{"formula": "Ti2NbMoS8", "sg": "Pmm2, no. 25", "case": "+1% uniaxial strain parallel to [100]", "xc": "mBEEF", "electronic DOS in a window of about ±0.4 eV centered on the Fermi energy [states/eV per atom]": 0.337}
{"formula": "TaNb2Ni2Al7", "sg": "Cm, no. 8", "case": "4 GPa", "xc": "LDA+SOC", "electronic DOS in a window of about ±0.4 eV centered on the Fermi energy [states/eV per atom]": 0.598}
{"formula": "CaAuGa", "sg": "Pnma", "xc": "HSE06", "electronic DOS in a window of about ±0.4 eV centered on the Fermi energy [states/eV per atom]": 0.361}
{"formula": "WMo2VO8", "sg": "P2/m, no. 10", "xc": "PBEsol", "electronic DOS in a window of about ±0.4 eV centered on the Fermi energy [states/eV per atom]": 0.479}